Simulation summary

Co2VSi2 (space group I4/mmm) by HSE12s -> mean density of states in a window of roughly ±0.2 eV centred on EF 0.329 states/eV per atom
Zr4C2SbP (space group P-6m2) by hybrid DFT (HSE06) (remark: without LO-TO splitting) -> highest optical phonon frequency at Γ 529 cm^-1
ε1-copper germanide (space group Pmmn), uniaxial strain ∥ [001]: -0.5% by DFT (PBEsol) (remark: without LO-TO splitting) -> highest optical phonon frequency at Γ 244 cm^-1
In2Ni (space group P4/mmm) by hybrid DFT (HSE06) -> elastic stiffness c13 63.31 GPa, elastic stiffness c33 160.1 GPa, elastic stiffness c44 29.98 GPa, Poisson's ratio (Voigt–Reuss–Hill average) 0.305, longitudinal acoustic velocity (polycrystalline average) 4.176 km/s, S-wave velocity of the polycrystalline material 2.213 km/s